crystal  theory  remark  log₁₀ of the upper-bound high-pressure-limit rate coefficient in s⁻¹ at 200 °C  log₁₀ of the upper-bound high-pressure-limit rate coefficient in s⁻¹ at 300 °C  log₁₀ of the upper-bound high-pressure-limit rate coefficient in s⁻¹ at 400 °C
gas-phase reaction AlMe3(OH2) → AlMe3 + H2O  a collision-limit estimate on PBE0-D3(BJ)  not checked against measurements  9.7  10.9  11.6